Crystal, System, Functional, Remark, Result
bulk Si (Fd-3m) containing Be_Si defects at a site fraction of 0.781% (3.9×10²⁰ cm⁻³), "neutral dopants in a periodic supercell, undoped r2SCAN lattice parameters, without SOC", TASK on r2SCAN geometries, not checked against measurements, shift of the valence band edge on doping (aligned at the host's cores) 0.160 eV; spectral weight kept by the valence band edge 87 %; share of the valence band edge on Be 4.2 %; shift of the conduction band edge on doping (aligned at the host's cores) 0.053 eV; spectral weight kept by the conduction band edge 99 %; share of the conduction band edge on Be 0.2 %
substitutional In on an Si site near the amorphous SiO₂/amorphous InGaZnO₄ interface, "5.5 Å from interface 1 in a-SiO₂, coordinated by 4 O", r2SCAN meta-GGA, one site in one model; the same calculation in HSE06 missed its lab check, transition level above valence band of amorphous InGaZnO4 (0/-1) 0.21 eV
(101)-oriented α-cristobalite SiO₂ with surface concentrations of 2.4 × 10¹⁴ OSi(CH3)3/cm² and 2.4 × 10¹⁴ OH/cm², "O atom (in O2S; bonded to S) of reacted SO2 (turned into CH3O2S (with CH3 from the slab, on Si)), coverage = 0.61/nm2", HSE06 ΔSCF on r2SCAN+rVV10 geometries, "its lab check passed, but had no case like this; one of several forms of this termination; other products may be lower", "core-level O 1s binding energy (from the vacuum level of the adsorbate-free surface, calibrated to one measured line) 535.99 eV; core-level O 1s binding-energy shift (relative to the substrate's own line) -1.23 eV"
outward diffusion of H at the Co/Si-terminated CoSi(100) surface, "the most weakly bound atom of an adsorbed layer of 10.3 H atoms/nm² (8 per cell), with the others left on the surface, from its most stable site 2.15 to 4.3 Å deep to that up to 2.15 Å deep", BEEF-vdW on rescaled rev-vdW-DF2 geometries, "not checked against measurements; metastable, as a structure with two adatoms bonded lies lower; a lower minimum on the inner side makes the barrier from there higher; not the effective barrier, as the route passes a lower minimum that would trap the atom", energy of the saddle point relative to the starting site (without zero-point energy) 0.39 eV